Q: What does DFT-r2SCAN give for NdAu2In4 in Pnma?
A: The average volume of neodymium atoms by Bader partitioning is 21.7 Å^3, the average volume of gold atoms by Bader partitioning is 26.1 Å^3 and the average volume of indium atoms by Bader partitioning is 21.8 Å^3.